Within LDA on r2SCAN+rVV10 geometries, a free-standing (110) film of 6 cation layers cut from tetragonal (P42/nmc) HfO2 (indexed on a 3.6 × 3.6 × 5.2 Å cell, with 3 H2O taken up on each face per 26 Å² cell) (remark: the same calculation in r2SCAN+rVV10 missed its lab check; the bare film was held to its symmetry) is found to have a total-energy change on adsorption per H2O added to the pristine slab (negative if stabilizing) of -1.858 eV.